Calculated properties

Within hybrid DFT (HSE06), the (Sc_Al + Ge_Al) complex in w-AlN (most stable geometry for each charge state) (remark: its two charges lie on unlike sites or axes; not checked against measurements) is found to have a (+/-) CTL above the VBM of 4.61 eV, a shift per unit pressure of the (+1/-1) defect level measured from the valence band edge, E_T − E_V of 22 meV/GPa and a pressure dependence of the (+1/-1) level depth below E_C, d(E_C − E_T)/dP of 22 meV/GPa. Within HISS, the (v_Zr + v_O) complex in HfZrO4 (hafnium zirconium oxide) in Pc (at an O site coordinated by 2 Hf and 1 Zr (mean distance 2.11 Å), magnetic moment 1 μB in charge state +1 and 0 μB in charge state 0, metastable configuration in charge state 0) (remark: this method missed its lab check) is found to have a (+/0) CTL above the VBM of 2.08 eV and a donor ionization energy (+/0) of 4.42 eV. Within hybrid DFT (HSE06), the (Ga_Al + F_O) complex in θ-Al2O3 (most stable geometry for each charge state) (remark: the pair may not be bound; not checked against measurements) is found to have a (+/-) CTL above the VBM of 5.20 eV, a shift per unit pressure of the (+1/-1) defect level measured from the valence band edge, E_T − E_V of 11 meV/GPa and a pressure dependence of the (+1/-1) level depth below E_C, d(E_C − E_T)/dP of 34 meV/GPa. Cu_Nb in ferroelectric NbLiO3 was studied in G0W0 from r²SCAN + r²SCAN relaxation energies (remark: less sure for a partly filled d or f shell; the host's gap is unsure; a doubtful quasiparticle; not converged with the cell's size; not checked against measurements), where its (3-/4-) CTL above the VBM equals 4.66 eV. Cl on C's site in 3C-SiC in F-43m (net spin 1 μB at charge +2 and 0 μB at charge +1) was studied in hybrid DFT (HSE06), where its (2+/+) CTL above the VBM equals 1.76 eV and its (2+/+) CTL below the CBM equals 0.46 eV. Within hybrid DFT (HSE06), I on Se's site in cristobalite-like GeSe2 in I-42d (remark: the host's gap may be too narrow; this method missed its lab check) is found to have a (+/-) CTL above the VBM of 1.47 eV and a (+/-) CTL below the CBM of 0.97 eV. Within HSE06 on r²SCAN geometries, an extra Ni atom in amorphous Al2SiO5 (mean over cells' lowest sites) (remark: not checked against measurements; a learned potential made the glass) is found to have a (2+/+) CTL above the VBM of 2.82 eV and a (+/-) CTL above the VBM of 4.34 eV. Pd on Zr's site in monoclinic ZrO2 in P21/c (net spin 0 μB at charge -2 and 1 μB at charge -3) was studied in hybrid DFT (HSE06), where its (2-/3-) CTL above the VBM equals 4.20 eV and its (2-/3-) CTL below the CBM equals 1.09 eV. Mo_Ge in diamond-cubic Ge in Fd-3m (most stable geometry for each charge state) was studied in DFT (r2SCAN) (remark: the spin is unsure; one charge would lose its carrier to a band), where its acceptor ionization energy (0/-) equals 0.54 eV, its shift per unit pressure of the (0/-1) defect level measured from the valence band edge, E_T − E_V equals -6 meV/GPa and its pressure dependence of the (0/-1) level depth below E_C, d(E_C − E_T)/dP equals 53 meV/GPa. Within G0W0 from r²SCAN + r²SCAN relaxation energies, Mo_Ga in Ga3AlP4 (gallium aluminum phosphide) in P-43m (chemically ordered alloy) (remark: less sure for a partly filled d or f shell; not converged with the cell's size; not checked against measurements) is found to have an acceptor ionization energy (0/-) of 1.87 eV. Within r²SCAN+rVV10 with HSE06 band edges + a hydrogenic model with r²SCAN's band mass, Li on Ge's site in Ge4Se3S in P-1 (an ordered alloy, on the 2i site with 1 S + 2 Se neighbours at a mean 2.53 Å) (remark: this method missed its lab check) is found to have an acceptor ionization energy (0/-) of 0.04 eV and a (0/-) CTL below the CBM of 1.41 eV. Within hybrid DFT (HSE06), Gd_Ti in rutile (TiO2) (remark: the host's gap is unsure; not checked against measurements; 4f levels left out) is found to have a (+/-) CTL above the VBM of 0.77 eV and a (+/-) CTL below the CBM of 2.64 eV. an extra Zn atom in amorphous SiOCN with 11% H (mean over cells' lowest sites) was studied in DD-PBE0 on r²SCAN geometries (remark: not checked against measurements; the glass is a bond-switching model), where its (2+/0) CTL above the VBM equals 2.66 eV. Within r²SCAN with HSE06 band edges, Si_O in rhombohedral TiBaO3 (remark: an unsure finite-size correction; the host's gap is unsure) is found to have a (6+/4+) CTL above the VBM of 2.55 eV and a (6+/4+) CTL below the CBM of 1.41 eV. Within DFT (r2SCAN), the (Te_Si + Sb_Si) complex in diamond cubic Si in Fd-3m (spin-polarized, total moment 0 μB at charge state +3 and 1 μB at charge state +2) (remark: the pair isn't bound at some charges; one charge would lose its carrier to a band; this method missed its lab check) is found to have a (3+/2+) CTL above the VBM of -0.18 eV and a (3+/2+) CTL below the CBM of 0.96 eV. Cadmium-site vanadium in wurtzite CdSe was studied in r²SCAN+rVV10 with HSE06 band edges (remark: spin-orbit coupling matters here, and is left out; less sure for a partly filled d or f shell; this method missed its lab check), where its (+/0) CTL above the VBM equals 1.43 eV and its donor ionization energy (+/0) equals 0.16 eV. Within G0W0 from r²SCAN + r²SCAN relaxation energies, Ir on Ta's site in Ta3N5 in Cmcm (on the 8f site with 6 N neighbours at a mean 2.09 Å) (remark: spin-orbit coupling matters here, and is left out; less sure for a partly filled d or f shell; a charge may not be stable; an unsure finite-size correction; not converged with the cell's size; not checked against measurements) is found to have a (6+/5+) CTL above the VBM of 0.06 eV. W_i in Si2CN4 in Aea2 was studied in DD-RSH-CAM (remark: a lower state may be missing; spin-orbit coupling matters here, and is left out; less sure for a partly filled d or f shell; the carriers may be the host's own; a charge may not be stable; this method missed its lab check), where its (4+/3+) CTL above the VBM equals 0.80 eV, its (4+/3+) CTL below the CBM equals 6.66 eV, its (3+/2+) CTL above the VBM equals 1.30 eV, its (3+/2+) CTL below the CBM equals 6.16 eV, its (-/3-) CTL above the VBM equals 6.18 eV and its (-/3-) CTL below the CBM equals 1.28 eV. Within r²SCAN+rVV10 with HSE06 band edges, K_Mo in α-MoTe2 is found to have a (-/2-) CTL above the VBM of 0.73 eV and a (-/2-) CTL below the CBM of 0.46 eV. Within HISS, N_O in A-La2O3 (spin-polarized, total moment 0 μB at charge state +5 and 1 μB at charge state +4) (remark: an unsure charge correction; this method missed its lab check) is found to have a (5+/4+) CTL above the VBM of 1.41 eV and a (5+/4+) CTL below the CBM of 4.48 eV. Within DD-RSH-CAM, H_As in Al2SbAs in P-4m2 (chemically ordered alloy) (remark: spin-orbit coupling matters here, and is left out; a lower state may be missing) is found to have a (2+/0) CTL above the VBM of 0.41 eV and a (2+/0) CTL below the CBM of 1.01 eV. Mg on Hf's site next to a vacancy of O in monoclinic HfO2 in P21/c (on the O site with 3 Hf neighbours at a mean 2.08 Å, net spin 0 μB at charge +2 and 1 μB at charge +1) was studied in HISS (remark: one charge is never the lowest (negative U); this method missed its lab check), where its (2+/+) CTL above the VBM equals 1.70 eV and its (2+/+) CTL below the CBM equals 4.87 eV. The (Na_i + B_Si) complex in low quartz (SiO2) (most stable geometry for each charge state) was studied in DFT (r2SCAN) (remark: not checked against measurements), where its (+/0) CTL above the VBM equals 0.27 eV, its shift per unit pressure of the (+1/0) defect level measured from the valence band edge, E_T − E_V equals -47 meV/GPa and its pressure dependence of the (+1/0) level depth below E_C, d(E_C − E_T)/dP equals 140 meV/GPa. Se on P's site in zinc-blende AlP in F-43m was studied in DD-RSH-CAM + a hydrogenic model with r²SCAN's band mass (remark: this method missed its lab check), where its (+/0) CTL above the VBM equals 2.44 eV and its donor ionization energy (+/0) equals 0.05 eV. Mn on Ga's site next to S on N's site in wurtzite GaN in P63mc (net spin 4 μB at charge +1 and 5 μB at charge 0, in a metastable form at charge +1) was studied in DFT (r2SCAN) (remark: this method missed its lab check), where its (+/0) CTL above the VBM equals 1.00 eV and its donor ionization energy (+/0) equals 1.37 eV. Within hybrid DFT (HSE06), Nb on Ga's site in beta-Ga2O3 in C2/m (on the Ga site with 6 O neighbours at a mean 2.00 Å, net spin 0 μB at charge +2 and 1 μB at charge +1) is found to have a (2+/+) CTL above the VBM of 3.06 eV and a (2+/+) CTL below the CBM of 1.15 eV. Within hybrid DFT (HSE06), Pb on Zn's site in wurtzite ZnO in P63mc (in its lowest form at each charge) (remark: not checked against measurements) is found to have a (+/0) CTL above the VBM of 1.46 eV, a shift per unit pressure of the (+1/0) defect level measured from the valence band edge, E_T − E_V of 0 meV/GPa and a pressure dependence of the (+1/0) level depth below E_C, d(E_C − E_T)/dP of 16 meV/GPa. Within DD-PBE0 on r²SCAN geometries, an Co atom dissolved interstitially in amorphous As2Se3 (lowest-energy site per supercell, averaged over supercells) (remark: not checked against measurements; a learned potential made the glass; the guest binds to a flaw of the glass in some cells) is found to have a (2+/+) CTL above the VBM of 0.43 eV, a (+/0) CTL above the VBM of 0.73 eV and an acceptor ionization energy (0/-) of 1.14 eV. Within DFT (r2SCAN), Ag_Mg in B1 MgO (spin-polarized, total moment 1 μB at charge state +2 and 2 μB at charge state +1) (remark: one charge would lose its carrier to a band; this method missed its lab check) is found to have a (2+/+) CTL above the VBM of -0.15 eV and a (2+/+) CTL below the CBM of 5.85 eV. Within hybrid DFT (HSE06), a freestanding 2H-phase MoS2 monolayer with one S atom replaced by P under 2% in-plane biaxial tension (remark: the carrier is lower when delocalised; such values missed their lab check) is found to have a (+/0) CTL above the VBM of -0.32 eV, a donor ionization energy (+/0) of 2.07 eV and a CTL (+1/0) w.r.t. vacuum of -6.60 eV. Pt_Ga in zinc-blende GaSb in F-43m was studied in r²SCAN+rVV10 with HSE06 band edges (remark: an unsure finite-size correction; spin-orbit coupling matters here, and is left out; less sure for a partly filled d or f shell), where its acceptor ionization energy (0/-) equals 0.23 eV and its (0/-) CTL below the CBM equals 0.65 eV.